First-principles data

compound & symmetry & system & method & remark & result \\
\hline
InS & - & two-dimensional crystal, uniaxially strained in-plane by +1.5%, normal to a shortest lattice vector, remaining dimensions unchanged & PBE & - & elastic strain energy 1.265 meV atom⁻¹; uniaxial stress as force per unit width (positive for tension) 0.837 N/m \\
CdTe2Zn & P-4m2, #115 & -0.8% strain applied along the [001] axis & Stillinger-Weber (force field) & - & elastic strain energy 0.273 meV atom⁻¹; stress along the uniaxial loading direction (positive for tension) -0.349 GPa \\
InGaN2 & P3m1 & +2.4% biaxial strain in the (0001) plane & PBEsol & - & elastic strain energy 13.32 meV atom⁻¹; average in-plane stress (tensile positive) 6.549 GPa \\
HfS2Se2Sn & - & two-dimensional crystal, uniaxial strain of +1% parallel to the shortest primitive vector & MACE-MPA-0 (machine-learned potential) & - & elastic strain energy 0.763 meV atom⁻¹; uniaxial stress as force per unit width (positive for tension) 0.589 N/m \\
O2Si & I-4, #82 & +1.5% (110) biaxial strain, out-of-plane dimension fixed & PBE & - & elastic strain energy 0.912 meV atom⁻¹; average in-plane stress (tensile positive) 0.930 GPa \\
beta-MoSi2 & P6222 & +3.6% biaxial strain in the (0001) plane & PET-OMAD-S (machine-learned potential) & - & elastic strain energy 34.71 meV atom⁻¹; average in-plane stress (tensile positive) 10.79 GPa \\
InGaAsSb & Pmm2 & -1.2% uniaxial strain along [100] & PET-OMAD-S (machine-learned potential) & - & elastic strain energy 0.777 meV atom⁻¹; stress along the uniaxial loading direction (positive for tension) -0.728 GPa \\
HfZr2TiO8 & Pm & +2.4% shear strain between [010] and [100] & PBE & - & elastic strain energy 0.144 meV atom⁻¹; shear stress 0.714 GPa \\
S2W & P63/mmc, #194 & +4.5% equibiaxial strain in (0001) & PBE+D3(BJ) & - & elastic strain energy 60.41 meV atom⁻¹; average in-plane stress (tensile positive) 11.59 GPa \\
AlN4Sc3 & R-3m, #166 & +2% strain applied along the [11-20] axis & PET-OMAD-S (machine-learned potential) & - & elastic strain energy 4.715 meV atom⁻¹; stress along the uniaxial loading direction (positive for tension) 7.075 GPa \\
GdNi & Cmcm & -2.4% uniaxial strain along [001] & MACE-MPA-0 (machine-learned potential) & - & elastic strain energy 1.312 meV atom⁻¹; stress along the uniaxial loading direction (positive for tension) -0.824 GPa \\
ClTl & Fm-3m, #225 & uniaxial [001] strain of +2.25%, laterally clamped & PET-OMAD-S (machine-learned potential) & - & elastic strain energy 2.268 meV atom⁻¹; stress along the uniaxial loading direction (positive for tension) 0.965 GPa \\
Al2CsGe2La & Pmm2, #25 & +2.4% equibiaxial strain in (001) & PBE & doubtful & elastic strain energy 7.592 meV atom⁻¹ \\
MoSe8W3 & Pmm2, #25 & +3.6% strain applied along the [010] axis & GFN1-xTB (tight binding) & - & elastic strain energy 4.671 meV atom⁻¹; stress along the uniaxial loading direction (positive for tension) 1.938 GPa \\
Ga2AsCl & Pmn21 & +2% biaxial strain in the (001) plane & r2SCAN & - & elastic strain energy 2.751 meV atom⁻¹; average in-plane stress (tensile positive) 0.936 GPa \\
delafossite YCuO2 & R-3m & -0.5% uniaxial strain along [0001] & PBE & - & elastic strain energy 0.244 meV atom⁻¹; stress along the uniaxial loading direction (positive for tension) -0.998 GPa \\